First-principles data

Q: What does HSE06-D3(BJ)//r²SCAN+rVV10 give for the etch step (*Si)SiF3 + H2O(g) → *SiH + SiF3(OH)(g) (H2O breaking the last Si-Si back bond; once the site has reacted with 2 F2) on Si(100)-(2×1), with one F on each dimer atom (1.18 nm² cell) (remark: its k-points omit Γ, so the gap may be too wide)?
A: The calculated HOMO–LUMO gap of the thin slab before the step, including surface states is 2.08 eV, the slab HOMO energy vs. vacuum before the reaction step is -7.27 eV and the vacuum-aligned LUMO level of the starting slab is -5.18 eV.